DFT results

Na3NpV2Se6 (space group #12) was studied in r2SCAN, where its site-projected magnetic moment of Np equals 3.24 Bohr magnetons and its site-projected magnetic moment of V equals 2.18 Bohr magnetons.

FrGaH4 (space group #137) was studied in r2SCAN shifted to the HSE06 gap, where its n_∞ equals 1.62, its high-frequency dielectric constant ε_∞ equals 2.61, its RI at 589 nm equals 1.64, its static electronic birefringence equals 0.000, its 589 nm birefringence equals 0.001 and its Abbe number V_d equals 34.

K2MgZn3F12 (space group R-3m) was studied in r2SCAN, where its K 3p electron count per atom (filled states) equals 6.0, its centre of gravity of the occupied K 3p states with respect to the Fermi energy equals -10.77 eV, its Zn 3d electron count per atom (filled states) equals 9.7, its centre of gravity of the occupied Zn 3d states with respect to the Fermi energy equals -4.24 eV, its F 2p electron count per atom (filled states) equals 5.7 and its centre of gravity of the occupied F 2p states with respect to the Fermi energy equals -2.27 eV.

Within r2SCAN, Rb3HgZn2F9 (space group #164) is found to have an avg. Bader charge (Rb) of 0.91 e, an avg. Bader charge (Hg) of 1.31 e, an avg. Bader charge (Zn) of 1.52 e and an avg. Bader charge (F) of -0.78 e.

Within r2SCAN, Hf2Ir (space group #227) is found to have a real part ε_1 of the complex permittivity for 633 nm light of 1.4 and an imaginary permittivity ε″ at 633 nm of 23.

PtRh2Te6 (space group P-31m) was studied in r2SCAN+rVV10, where its real part ε_1 of the complex permittivity for 633 nm light equals -0.28 and its imaginary permittivity ε″ at 633 nm equals 22.

Cs2CuPdO4 (space group Amm2) was studied in r2SCAN, where its E above hull equals 51 meV/atom, its energy of cohesion equals 3.61 eV/atom and its ρ equals 4.49 g/cc.

potassium selenate tellurate (space group #15) was studied in r2SCAN, where its conduction-band effective mass equals 0.71 m_e.

Within r2SCAN, AuPuO5 (space group #2) is found to have a ΔE_f of -1.41 eV/atom.

C6H4CuN6O2 (space group #11) was studied in r2SCAN + SOC, where its copper orbital moment m_orb for the [1 0 −0.49] spin direction equals 0.021 Bohr magnetons and its Cu orbital moment for magnetization along the b axis equals 0.024 Bohr magnetons.

Within r2SCAN shifted to the HSE06 gap, Ba5(PO4)3F (space group P63/m) is found to have a direct absorption edge (α = 1 μm⁻¹) of 7.59 eV, a computed onset energy in excess of the band gap E_g of 0.68 eV, a direct absorption edge (α = 10 μm⁻¹) of 7.77 eV, an optical absorption coefficient for vertical transitions at a wavelength of 589 nm of 0.00 per μm and an ideal solar conversion efficiency of a 0.5 micron thick PV cell without phonon-assisted absorption of 0.0 %.

LaGdO2Cl2 (space group P4mm) was studied in r2SCAN, where its magnitude of e²qQ/h at the Gd site equals 444 MHz, its highest nuclear quadrupole resonance frequency of gadolinium equals 222 MHz, its oxygen electric field gradient (V_zz) equals -1.14 ×10²¹ V/m², its quadrupole asymmetry parameter for oxygen equals 0.78, its magnitude of e²qQ/h at the O site equals 0.703 MHz and its highest nuclear quadrupole resonance frequency of oxygen equals 0.193 MHz.

Within r2SCAN, Ba4HfRu3O12 (space group #166) is found to have a maximum spin moment within an atomic sphere of 1.12 Bohr magnetons.

Within r2SCAN, BaNiCuGe (space group #160) is found to have an intraband plasma frequency of 3.92 eV, an RMS Fermi velocity of 5.50 ×10⁵ m/s, a ρλ of 19.6 ×10⁻¹⁶ Ω m², a lowest plasma frequency ω_p of 1.34 eV, a Drude plasma energy (maximum over directions) of 4.71 eV and a ρλ product along the best axis of 14.2 ×10⁻¹⁶ Ω m².

YAg2Cl5 (space group #15) was studied in r2SCAN+rVV10, where its conduction-band effective mass equals 0.45 m_e.

Ti3Pd4Zn4 (space group #71) was studied in r2SCAN, where its Ti 3d electron count per atom (filled states) equals 2.9, its centre of gravity of the occupied Ti 3d states with respect to the Fermi energy equals -2.16 eV, its Pd 4d electron count per atom (filled states) equals 9.3, its centre of gravity of the occupied Pd 4d states with respect to the Fermi energy equals -3.93 eV, its Zn 3d electron count per atom (filled states) equals 10 and its centre of gravity of the occupied Zn 3d states with respect to the Fermi energy equals -7.76 eV.